Computed values

Formula; Symmetry; Method; Reflectance (450 nm) [%]; Reflectance (550 nm) [%]; Reflectance (633 nm) [%]; Reflectance (650 nm) [%]
LaPt2; P6/mmm, #191; r²SCAN; 57; 53; 50; 49
Zr5Pb3As; P63/mcm; r²SCAN; 44; 47; 52; 53
Hf5NiSn3; P63/mcm; r²SCAN; 48; 47; 46; 46
BaCuP; P63/mmc, #194; r²SCAN; 36; 41; 44; 44
NbPd15Sn4; P4/mmm, #123; r²SCAN; 60; 66; 66; 66
Ta3W2Mo; P4/mmm; r²SCAN; 49; 48; 54; 56
Au5GaIn; P4/mmm, #123; r²SCAN; 63; 78; 80; 80
PdPtZn; I4mm, #107; r²SCAN; 54; 59; 62; 63
AuSn3Sr2; Fmmm, #69; r²SCAN; 45; 48; 49; 49
Ir2NiSi2Y; Imma, #74; r²SCAN; 46; 47; 53; 53
AlHfIr2; P4/mmm, #123; r²SCAN; 42; 43; 49; 50
La5Mg4Zn4; I4/m, #87; r²SCAN; 59; 64; 61; 61